Calculated properties

formula & case & method & remark & result \\
\hline
clean monoclinic HfO$_2$($\bar{1}$11) surface & one impact of a neutral 5 eV Cl atom, incident along the normal, aimed at a point 0.1 Å from the highest Hf atom, on a line that passes 1.69 Å from O at the top and 0.10 Å from Hf 0.9 Å below the top, slab at 0 K, depths below the host's highest atom, negative above it & r2SCAN molecular dynamics & one trajectory, not a mean & distance from the projectile to its nearest atom (at 1.3 fs) 3.92 Å; distance from the projectile to its nearest atom (at 13.2 fs) 3.36 Å; distance from the projectile to its nearest atom (at 24.9 fs) 2.81 Å; distance from the projectile to its nearest atom (at 36.2 fs) 2.32 Å; distance from the projectile to its nearest atom (at 51 fs) 1.87 Å; distance from the projectile to its nearest atom (at 53.2 fs) 1.86 Å \\
rearranged form of amorphous SiO2 with F & one impact of a neutral 50 eV Ar atom, incident along the normal, aimed at a point 0.1 Å from the middle of the widest gap between the top atoms, on a line that passes 1.84 Å from F 0.5 Å below the top and 1.56 Å from O 1.2 Å below the top, slab at 0 K, depths below the host's highest atom, negative above it & r2SCAN molecular dynamics & one trajectory, not a mean; a learned potential made the glass & distance from the projectile to its nearest atom (at 0.8 fs) 3.25 Å; distance from the projectile to its nearest atom (at 5 fs) 2.74 Å; distance from the projectile to its nearest atom (at 9.2 fs) 2.30 Å; distance from the projectile to its nearest atom (at 13.5 fs) 2.02 Å; distance from the projectile to its nearest atom (at 17.9 fs) 1.86 Å; distance from the projectile to its nearest atom (at 22.5 fs) 1.95 Å \\
p(2×2)-reconstructed clean Si(100) with buckled dimers & one impact of a neutral 15 eV Ar atom, incident along the normal, on a line that passes 1.79 Å from Si at the top and 0.84 Å from Si 1.4 Å below the top, slab at 0 K, depths below the host's highest atom, negative above it & r2SCAN molecular dynamics & one trajectory, not a mean & distance from the projectile to its nearest atom (at 1.3 fs) 3.79 Å; distance from the projectile to its nearest atom (at 8.9 fs) 3.23 Å; distance from the projectile to its nearest atom (at 16.6 fs) 2.73 Å; distance from the projectile to its nearest atom (at 24.5 fs) 2.34 Å; distance from the projectile to its nearest atom (at 33 fs) 2.18 Å; distance from the projectile to its nearest atom (at 42.6 fs) 2.00 Å \\
clean (111) surface of platinum & one impact of a neutral 14.3 eV Xe atom, incident at 45° from the normal, on a line that passes 1.63 Å from Pt at the top and 1.95 Å from Pt at the top, slab at 0 K, depths below the host's highest atom, negative above it & r2SCAN molecular dynamics & one trajectory, not a mean & distance from the projectile to its nearest atom (at 89.2 fs) 2.17 Å; distance from the projectile to its nearest atom (at 96.3 fs) 2.14 Å; distance from the projectile to its nearest atom (at 128.4 fs) 2.14 Å; distance from the projectile to its nearest atom (at 171.5 fs) 3.12 Å; distance from the projectile to its nearest atom (at 213.3 fs) 4.04 Å; distance from the projectile to its nearest atom (at 255.2 fs) 4.78 Å \\
clean (100) surface of tungsten & one impact of a neutral 25 eV He atom, incident along the normal, on a line that passes 1.65 Å from W at the top and 1.80 Å from W at the top, slab at 0 K, depths below the host's highest atom, negative above it & r2SCAN molecular dynamics & one trajectory, not a mean & distance from the projectile to its nearest atom (at 0.4 fs) 3.49 Å; distance from the projectile to its nearest atom (at 2.3 fs) 2.93 Å; distance from the projectile to its nearest atom (at 4.1 fs) 2.42 Å; distance from the projectile to its nearest atom (at 6.1 fs) 2.00 Å; distance from the projectile to its nearest atom (at 8 fs) 1.72 Å; distance from the projectile to its nearest atom (at 10.1 fs) 1.44 Å \\
clean (110) surface of molybdenum & one impact of a neutral 25 eV Ar atom, incident along the normal, aimed at a point 0.1 Å from the middle of the widest gap between the top atoms, on a line that passes 1.56 Å from Mo at the top and 1.72 Å from Mo at the top, slab at 0 K, depths below the host's highest atom, negative above it & r2SCAN molecular dynamics & one trajectory, not a mean & distance from the projectile to its nearest atom (at 48.8 fs) 1.95 Å; distance from the projectile to its nearest atom (at 116.5 fs) 2.93 Å; distance from the projectile to its nearest atom (at 137.1 fs) 3.20 Å; distance from the projectile to its nearest atom (at 156.3 fs) 3.55 Å; distance from the projectile to its nearest atom (at 193.9 fs) 4.39 Å \\
clean (111) surface of copper & one impact of a neutral 5 eV H atom, incident along the normal, on a line that passes 0.71 Å from Cu at the top and 1.90 Å from Cu at the top, slab at 0 K, depths below the host's highest atom, negative above it & r2SCAN molecular dynamics & one trajectory, not a mean; leaves out the loss to the electrons, which may be larger & distance from the projectile to its nearest atom (at 9.8 fs) 1.29 Å; distance from the projectile to its nearest atom (at 11.7 fs) 1.29 Å; distance from the projectile to its nearest atom (at 13.5 fs) 1.43 Å; distance from the projectile to its nearest atom (at 15.9 fs) 1.04 Å; distance from the projectile to its nearest atom (at 17.9 fs) 1.53 Å; distance from the projectile to its nearest atom (at 19.6 fs) 2.12 Å \\
graphite(0001) & one impact of a neutral 42 eV Ar atom, incident along the normal, on a line that passes 0.70 Å from C at the top and 0.72 Å from C at the top, slab at 0 K, depths below the host's highest atom, negative above it & r2SCAN molecular dynamics & one trajectory, not a mean & distance from the projectile to its nearest atom (at 0.9 fs) 3.39 Å; distance from the projectile to its nearest atom (at 5.5 fs) 2.76 Å; distance from the projectile to its nearest atom (at 10.1 fs) 2.15 Å; distance from the projectile to its nearest atom (at 15.1 fs) 1.65 Å; distance from the projectile to its nearest atom (at 18.7 fs) 1.50 Å; distance from the projectile to its nearest atom (at 23.3 fs) 1.58 Å \\
MoS$_2$ monolayer & one impact of a neutral 15 eV Ar atom, incident along the normal, aimed at a point 0.1 Å from the highest Mo atom, on a line that passes 1.77 Å from S at the top and 1.80 Å from S at the top, slab at 0 K, depths below the host's highest atom, negative above it & r2SCAN molecular dynamics & one trajectory, not a mean & distance from the projectile to its nearest atom (at 75.4 fs) 2.82 Å; distance from the projectile to its nearest atom (at 93.7 fs) 2.95 Å; distance from the projectile to its nearest atom (at 109.1 fs) 3.31 Å; distance from the projectile to its nearest atom (at 123.8 fs) 3.93 Å \\
clean Si$_{0.5}$Ge$_{0.5}$(100)-p(2×2) surface with buckled dimers & one impact of a neutral 25 eV Ar atom, incident along the normal, on a line that passes 0.68 Å from Ge 4.4 Å below the top and 1.25 Å from Si 5.8 Å below the top, slab at 0 K, depths below the host's highest atom, negative above it & r2SCAN molecular dynamics & one trajectory, not a mean & distance from the projectile to its nearest atom (at 425.2 fs) 4.07 Å \\